First-principles data

* AcHSn in Cmcm: r2SCAN theoretical E_gap with SO coupling 0.00 eV
* MgSnSb in Cm: HSE06 theoretical E_gap with SO coupling 0.00 eV